First-principles data

At the transition-state theory on r2SCAN+rVV10 level, the reaction Si-H + H2 → Si-H + H2 of one molecule with one Si-H bond in Si40C44H60 model of a-SiC:H at 42 at% H (single 1.48 Å bond chosen as typical, d(Si–H) = 1.48 Å and d(Si–C) = 1.85, 1.87, 1.89 Å at the attacked Si, leaving H coordinated to 1 Si) (remark: not checked against measurements; the glass is a bond-switching model; other bonds change too; no tunnelling or back reaction) shows a common logarithm of the preexponential factor A in s⁻¹ (T = 900 °C, zero-point contribution included) of 10.2.
At the r2SCAN+rVV10//PBE0-D3(BJ) level, the gas-phase reaction AlH(CH3)F → AlF + CH4 (remark: not checked against measurements) shows a ΔH_r(T = 298 K) of 68.8 kJ mol⁻¹.
At the ωB97M-V//PBE0-D3(BJ) level, the gas-phase reaction InCl2(NHiPr) → InCl2(NH2) + propene (remark: not checked against measurements; unsure, as CCSD(T) disagrees; spin-contaminated) shows a ΔH‡ (298 K), one step of 290.7 kJ mol⁻¹, a ΔG^‡ for one step at 298 K, 1 bar of 290 kJ mol⁻¹, a ΔG^‡ for one step at 500 K, 1 bar of 290 kJ mol⁻¹ and a ΔG^‡ for one step at 700 K, 1 bar of 290 kJ mol⁻¹.
At the B3LYP-D4/C-PCM level, the second intermediate in the aqueous cleavage of the Si-Si bond of Si(OH)2-Si on an edge of a ten-atom cage cut from silicon and capped with H, as on a (100) face (a cluster model of silicon) by OH⁻ (3 further explicit waters, etchant at 1 mol/L, associative path; at this point: with the bond broken and a new group on the center) shows a distance between the central Si and the leaving Si of 4.265 Å.
At the rev-vdW-DF2 on r2SCAN+rVV10 geometries level, one Sn atom on free-standing pristine monolayer 1T-SnS2 (remark: not checked against measurements; may not be converged; the highest hop lies on one face, not in the crossing) shows a cross-layer diffusion barrier starting at the landing site of 1.77 eV.
According to PBEsol ΔSCF on r2SCAN+rVV10 geometries, a Cl atom (bonded to Mo) of intact adsorbed MoO2Cl2 on fluorinated (001) surface of monoclinic HfO2 with a bridging F coverage of 7.6 nm⁻² (surface concentration Γ = 0.95 nm⁻²) (remark: not checked against measurements; one of several forms of this termination; the surface is metastable, as it has a lower form; partly dissociated, with a bond stretched by over 18%) has a ΔE_B(Cl 2p3/2) relative to Mo-bonded Cl in MoO2Cl2 gas of -1.62 eV.
According to r2SCAN+rVV10, a surface O atom (bonded to H, and to B of the adsorbate; 1.6 Å above the adsorbate-free surface's top heavy atom) beside reacted BH3 (split into B (on Ir and O), 2 × H (on Ir) and OH (with O from the slab, with no bond to the surface)) on Ir(111), with a quarter layer of O in fcc hollows (2×2) (coverage 0.98 per nm²) (remark: other products may be lower) has a d_O-H of 0.96 Å and a bond length between surface O and adsorbate B of 1.35 Å.
According to r2SCAN+rVV10, Si2Cl6(ads) on β-Si3N4(0001), surface termination 6.0 OH/nm² + 6.0 NH/nm² (molecular adsorbate, areal density 0.67 nm⁻²) (remark: not checked against measurements; partly dissociated, with a bond stretched by over 18%; the surface is metastable, as it has a lower form; a bond of the surface opens) has an E_slab+ads − E_slab − E_ads,free of -0.92 eV.